Computed values

| formula | space group | system | theory | remark | result | observed |
|---|---|---|---|---|---|---|
| ordered Hf0.5Ti0.5As0.5P0.5 | P-3m1 | - | r2SCAN+rVV10 | - | density of states N(E) averaged over approximately E_F ± 0.4 eV 0.327 states/eV per atom | - |
| Zr3CoNi2Al3 | P-62m | - | r2SCAN+rVV10 | - | computed band gap 0.0 eV | - |
| Sc4Ru3Si | P4/mmm | neutral Ru antisite on the Si site (Ru_Si), 32-atom cell, μ_i = μ_i(pure element) | PBEsol | - | defect formation energy 0.9 eV | - |
| MgNi4P2 | P4_2/mnm | Cd-on-Mg substitution (Cd_Mg), 1 in every 4 substituted | SevenNet-0 (machine-learned potential) | - | ΔE_sub 1.2 eV | - |
| Ba4In2O(001) | I4_1/amd | d_slab = 22.8 Å | HSE06 | - | computed band gap 0.0 eV | - |
| Mo4Cr3 | I4/mmm | (100) surface, 6.0 Å film | r2SCAN+rVV10 | - | work function Φ 4.1 eV | - |
| Li4Al2GaBSe8 | C2 | - | PET-OMat-S (machine-learned potential) | - | shear sound speed (polycrystalline) 2.279 km/s; Debye temperature (elastic) 268.5 K | - |
| Ag3Al5 | P2/m | - | r²SCAN | - | density of states N(E) averaged over approximately E_F ± 0.4 eV 0.290 states/eV per atom | - |
| IrRh2In3 | - | (010) film, about 13 Å thick ({110} on the underlying cubic axes) | r²SCAN | - | work function Φ 4.7 eV | - |
| In5AlPSb5 | P1 | Cd-on-In substitution (Cd_In) (site 2 of 5), 1 in every 20 substituted | r2SCAN+SOC | doubtful: it includes the strain energy of another functional's geometry | ΔE_sub 0.4 eV | - |
| MgV2O4 | Imma | Sb-on-Mg substitution (Sb_Mg), 1 in every 4 substituted | optB88-vdW | doubtful: it includes the strain energy of another functional's geometry | ΔE_sub 6.8 eV | - |
| cubic Laves phase NbCo2 | - | Hf-on-Co substitution (Hf_Co), 1 in every 16 substituted | rev-vdW-DF2 | - | density of states N(E) averaged over approximately E_F ± 0.4 eV 1.483 states/eV per atom | - |
| TaIr | Pmma | Mg-on-Ir substitution (Mg_Ir) (site 1 of 2), 1 in every 12 substituted | r²SCAN | - | ΔE_sub 2.3 eV | - |
| MgZn2O3 | Pm | neutral O monovacancy (V_O) (site 2 of 6), 24-atom cell, μ_i = μ_i(pure element) | SCAN+rVV10 | doubtful: it includes the strain energy of another functional's geometry | defect formation energy 4.8 eV | - |
| Ag2SnTiS4 | Pmn2_1 | Li-on-Sn substitution (Li_Sn), 1 in every 4 substituted | PBEsol | doubtful | total spin magnetic moment of the cell 0.433 Bohr magnetons; largest atomic spin magnetic moment 0.035 Bohr magnetons | - |
| LiSrBi(100) | Pnma | d_slab = 16.2 Å | PBEsol | - | CBM depth below vacuum 3.2 eV | - |
| Nb2Mo4IrRh | Pm | - | PET-MAD-S 1.6 (machine-learned potential) | - | enthalpy of mixing ΔH_mix from the Ama2 end members NbMo2Ir and NbMo2Rh -2.090 meV/atom | - |
| Sn2NiF6 | - | Ga-on-Ni substitution (Ga_Ni) in a sheet, 1 in every 4 substituted | PBEsol | - | work function Φ 4.7 eV | - |
| ordered Mg0.2Zn0.8S0.8Se0.2 | Imm2 | Al-on-Mg substitution (Al_Mg), 1 in every 5 substituted | SevenNet-l3i5 (machine-learned potential) | - | ΔE_sub 0.6 eV | - |
| ZnO | R3m | (11-20) surface, 6.4 Å film | Tersoff (force field) | - | specific surface energy 0.6 J m⁻² | - |
| Au3In2Bi2 | C2/m | (110) surface, 4.1 Å film | r²SCAN | doubtful: the cells may differ in a second way, such as a distortion that only some of them made, so their differences needn't come from the stated change | work function Φ 4.4 eV | - |
| HfTa3WC5 | I4mm | (110) surface, 4.5 Å film | HSE06 | doubtful | density of states N(E) averaged over approximately E_F ± 0.2 eV 0.344 states/eV per atom | - |
| Ta3Mo8 | C2/m | Hf-on-Ta substitution (Hf_Ta) (site 2 of 2), 1 in every 9 substituted | HSE06 | - | ΔE_sub 0.5 eV | - |
| NbCo4Ni | F-43m | Hf-on-Nb substitution (Hf_Nb), 1 in every 4 substituted | AM05 | doubtful: it includes the strain energy of another functional's geometry | ΔE_sub -0.6 eV | - |
| chalcopyrite CuGaSe2 | I-42d | (110) surface, 5.9 Å film | rSCAN | - | CBM depth below vacuum 4.8 eV | CuGaSe2 (I-42d): electron affinity 4 eV |
| YbAuIn2(001) | Cmcm | d_slab = 15.0 Å | MS-PBEl | doubtful: it includes the strain energy of another functional's geometry | specific surface energy 1.0 J m⁻² | - |
| Zn3Hg2Se2Te3 | Cm | - | r²SCAN | - | mean atomic volume 29 Å3/atom | - |
| CaNi2Ga(10-10) | P6_3/mmc | d_slab = 10.6 Å | r2SCAN+rVV10 | - | specific surface energy 1.9 J m⁻² | - |
| ordered Sr2Mg0.5Zn0.5As2 | Cm | - | HSE06 | - | formation energy from the elements -1.2 eV per atom | - |
| Ti2Sn3S6Se4 | P3m1 | neutral Se antisite on the S site (Se_S) (site 4 of 6), 45-atom cell, μ_i = μ_i(pure element) | mBEEF | doubtful: it includes the strain energy of another functional's geometry | defect formation energy 0.3 eV | - |
| Cd6HgS6Se | R3m | neutral S vacancy (site 2 of 6), 42-atom cell, from the pure elements | PBEsol | - | defect formation energy 2.7 eV | - |
| Mg4In3Ga2 | C2/m | neutral Mg antisite on the In site (Mg_In) (next to 4 In and 8 Mg), 36-atom cell, μ_i = μ_i(pure element) | r2SCAN+SOC | doubtful: it includes the strain energy of another functional's geometry | defect formation energy 0.2 eV | - |